r2SCAN molecular dynamics run on initially bare Mo(110), then modified (added H: 10.7 per nm²), recoil ejection of Mo from the surface, kick along the outward normal to the Mo atom, which has 10 Mo-Mo and 3 Mo-H bonds to the surface and lies 1.06 Å below the highest atom, 0.84 nm² cell at 0 K, one trajectory after a recoil of 8.651 eV finished: outward normal displacement of Mo at t = 134.95 fs = 3.51 angstrom, outward normal displacement of Mo at t = 176.72 fs = 4.01 angstrom, outward normal displacement of Mo at t = 229.45 fs = 4.52 angstrom